Computed values

When a surface Si atom (bonded to F and 3 O, and to N of the adsorbate; 1.3 Å below the adsorbate-free surface's top heavy atom) beside intact adsorbed N2H4 on α-cristobalite SiO2(101) with 4.9 F per nm² (coverage 0.61 per nm²) is calculated with HSE06 ΔSCF on r2SCAN+rVV10 geometries (remark: its lab check passed, but had no case like this), the Si 2p3/2 binding energy (referenced to the vacuum level of the adsorbate-free surface, calibrated to one measured line) is 109.98 eV and the Si 2p3/2 binding energy shift relative to the substrate peak is 0.13 eV. When an O atom (bonded to 1 In and 3 Zn; 2.74 Å from the defect) at interstitial H (charge -1; as H on metal; nearest metals Ga at 1.6 Å, In at 1.9 Å, Zn at 2.7 Å, Zn at 3.0 Å and Ga at 3.2 Å) in amorphous In-Ga-Zn-O (In:Ga:Zn = 2:1:3) is calculated with DFT-r2SCAN (remark: not checked against measurements; a learned potential made the glass; usually not the lowest form at this charge; without the cell's charged background, about 0.2 eV higher per unit of positive charge; with the core hole its sign may differ), the initial-state O 1s binding energy relative to the average for oxygen in the defect-free film is -0.01 eV and the O 1s BE shift (initial state only, same atom, defective minus pristine) is -0.18 eV. When Sr_Hf-Ta_Hf in baddeleyite-type HfO2 (defect charge of -1) is calculated with DFT-r2SCAN, the Q_O (Bader, single atom at r = 4.0 Å from the defect centre) is -1.35 e, the average Bader charge of 3 Hf atoms 4.5 Å from the defect center is 2.64 e and the Q_O (Bader, single atom at r = 5.7 Å from the defect centre) is -1.29 e. We ran HSE06 on r2SCAN geometries on a Ga atom (bonded to 4 O; to 5 O without the defect; 3.24 Å from the defect) at an O vacancy (charge +2; the missing O was bonded to 3 Ga and 1 Zn; nearest metals Zn at 2.3 Å, Ga at 2.4 Å, Ga at 2.5 Å, Ga at 2.6 Å and Ga at 3.2 Å) in amorphous Ga-Zn mixed oxide with a molar Ga-to-Zn ratio of 5:1 (remark: such values missed their lab check; a learned potential made the glass; includes a lasting rearrangement of the glass; the sign means little, as η is near 1) and found that its quadrupole interaction constant C_Q of the ⁷¹Ga nucleus is 20.4 MHz. We ran ωB97M-V/SMD//B3LYP-D4 on the aqueous reaction H2O2 + GeH(OH)(SiH3)2 → H2O + GeH(OOH)(SiH3)2 (undissociated molecules at 1 mol/L in pure water, no explicit solvent) (remark: checked against only a few measurements) and found that its free-energy change ΔG from reactants to products at 25 °C is 4.1 kJ/mol and its electronic energy difference ΔEel (products minus reactants) is -6.9 kJ/mol. When the reaction Si-O + CH3OH → Si-OCH3 + H-O of one molecule with one Si-O bond in a-SiOCN (11 at.% H, Si40O40N18C10H14 supercell) (product state for one 1.63 Å Si–O bond chosen for a low-energy transition state, attacked Si bonded to 4 O, leaving O bonded to 2 Si with a bond angle of 144°) is calculated with r2SCAN+rVV10 (remark: the glass is a bond-switching model), the net atomic charge on the attacked Si (Bader) is 3.25 e, the atoms-in-molecules (AIM) net charge of the leaving oxygen is -1.48 e, the Bader charge on the O atom of the molecule is -1.38 e and the q_Bader(transferred H) is 0.66 e. We ran DFT-r2SCAN on an O atom (bonded to 2 Ga and 1 Zn; 3.72 Å from the defect) at an O vacancy holding two H (charge 0; as two H on metals; the missing O was bonded to 2 Ga and 1 Zn; nearest metals Ga at 1.7 Å, Ga at 1.9 Å, Zn at 2.0 Å, Zn at 3.0 Å and Ga at 3.1 Å) in amorphous Ga-Zn mixed oxide with a molar Ga-to-Zn ratio of 2:1 (remark: such values missed their lab check; a learned potential made the glass) and found that its ¹⁷O quadrupolar coupling constant C_Q is 5.76 MHz and its asymmetry parameter of the nuclear quadrupole interaction is 0.41. When the gas-phase dissociation Y(NH2)(OiPr)2⁺ → Y(OiPr)2⁺ + NH2 is calculated with ωB97M-V//ωB97X-D3(BJ) (remark: not checked against measurements), the ΔE_diss(0 K) is 1.44 eV.